With r2SCAN+rVV10, we obtain for the reaction OH(surface) + HCl(g) → Cl(surface) + H2O(g) on α-cristobalite SiO$_{2}$(101) hydroxylated with 4.9 single silanols per nm², with Cl in place of 0.6 OH per nm² (1.63 nm² surface cell) (remark: not checked against measurements) a mean energy change of the reaction on going from zero to this coverage of 0.17 eV.
With HISS, we obtain for V_O with added F near the a-SiO$_{2}$/a-InGaZnO$_{4}$ interface (model 2) (5.7 angstroms inside the SiO$_{2}$ (amorphous) from interface 2) (remark: one site in one model; shallow levels aren't counted) a charge state stable throughout the band gap of amorphous InGaZnO$_{4}$ of 1 e.
Calculations on Gd substituting for Hf paired with an O vacancy at the 180° domain wall on (010) in polar orthorhombic (Pca2₁) Hf$_{0.5}$Zr$_{0.5}$O$_{2}$ (tetragonal pattern: kept, polar layers: in register, cation order: alternating planes along c, defect charge: +1, positions in nonpolar parent cell: (0, 0, 0) and (0.25, -0.25, 0.25), O site coordination: 3, wall area per defect: 53 Å²) with r2SCAN on r2SCAN+rVV10 geometries (remark: not checked against measurements; uncorrected for its images' field, which can attract the wall) yield an unsigned energy difference of the defect between the two domains of 0.073 eV.
Calculations on the gas-phase ion-pair dissociation e⁻ + SiHFBr → SiFBr⁺ + H⁻ + e⁻ with ωB97M-V//ωB97X-D3(BJ) (remark: not checked against measurements) yield a thermochemical onset at 0 K of 10.85 eV.
With HSE06 on r2SCAN+rVV10 geometries, we obtain for a freestanding (010)-oriented Hf$_{0.5}$Zr$_{0.5}$O$_{2}$ thin film 6 cation layers thick, cut from the ferroelectric orthorhombic Pca2_1 phase (c as the polar axis, Hf layers alternating with Zr layers, each surface carrying 4 adsorbed H$_{2}$O per 27 Å²) (remark: not checked against measurements; some molecules are loosely bound and turn easily; sensitive to the arrangement of H; the k-mesh can miss a band edge) an ionization energy averaged over both surfaces of 8.62 eV, an EA (average of both surfaces) of 2.88 eV and a calculated band gap (counting any surface states) of 5.73 eV.
With r2SCAN-D4//ωB97X-D3(BJ), we obtain for the gas-phase reaction Hf(CH3)2Cp2 + SiH(NH2)3 → HfH(CH3)Cp2 + Si(CH3)(NH2)3 (second reactant: a molecular model of a hydride on nitride; surface modeled: silicon nitride) (remark: not checked against measurements) an activation enthalpy at 298 K relative to the separated reactants on the singlet surface of 67.8 kJ/mol.
With r2SCAN+rVV10, we obtain for Zr(NEtMe)4 adsorbed on Ru(0001), with a quarter layer of O in hcp hollows (2×2) (coverage 0.57 per nm², intact) a largest C-H bond length change, adsorbed minus free molecule of 0.035 angstrom.
Calculations on gaseous C4H2 (name: butadiyne) with ωB97M-V without VV10//ωB97X-D3(BJ) yield a permanent dipole moment of 0.00 D and an isotropic static electronic polarizability of 7.24 Å3.
With transition-state theory on rev-vdW-DF2//r2SCAN+rVV10, we obtain for the reaction [C6H4N3]* + MoCl5 → Cl* + [C6H4N3]MoCl4 at a full inhibitor layer of benzotriazole (bound by benzotriazole + NH2* → C6H4N3* + NH3; 3.4 per nm²) on a-Si$_{3}$N$_{4}$ with 4.3 NH$_{2}$/nm² and 4.3 NH/nm² (cell footprint 1.16 nm², gas pressure set to 10 Pa) (remark: not checked against measurements; from a constrained structure, not a true saddle; its edge-sharing tetrahedra may be unusually reactive; one patch of a glass that a learned potential made; the slab has a lower form; with estimated vibrations) an Arrhenius activation energy of the surface reaction starting from the adsorbed state at 400 °C of 1.29 eV, a log10 of the rate constant from the adsorbed state in s⁻¹ at 400 °C of 1.0, a decadic logarithm of the reverse reaction rate constant, k in s⁻¹, at 400 °C of 6.0 and a log10 γ (γ = reaction probability per collision) at 400 °C of -11.7.
Calculations on the gas-phase dissociative ionization e⁻ + Ru(C4H6) → Ru⁺ + 1,3-C4H6 + 2 e⁻ (ligand: butadiene) with r2SCAN-D4//ωB97X-D3(BJ) (remark: not checked against measurements; an atom's spin-orbit lowering may be too small) yield a thermochemical onset at 0 K of 9.96 eV.
With optB88-vdW//rev-vdW-DF2, we obtain for the reaction AlH3(N(CH3)3)* → AlH2(N(CH3)3)* + H* on Mo(110) precovered with 5.3 Br per nm² (surface cell area 1.12 nm²) (remark: the same calculation in rev-vdW-DF2 missed its lab check on clean surfaces' barriers; the layer rearranges into a higher form than its reference, and a lower one may exist; it may split as it lands) a reaction barrier measured from the adsorbed reactant of 0.24 eV.
Calculations on the reaction Si-N + H2O → Si-OH + H-N of one molecule with one Si-N bond in amorphous SiN:H containing 20 at.% hydrogen (modeled as Si$_{44}$N$_{62}$H$_{26}$) (in the product state for one representative 1.8 Å Si–N bond, attacked Si initially coordinated by 4 N, leaving N by 3 Si at 113° and 140° to that bond) with r2SCAN+rVV10 (remark: the glass is a bond-switching model; the attacked bond doesn't fully break) yield a q$_{Bader}$(attacked Si) of 3.11 e, an AIM charge on the departing nitrogen atom of -1.99 e, a net Bader charge on the reacting molecule's O of -1.41 e and a partial charge (Bader) on the transferred H of 0.45 e.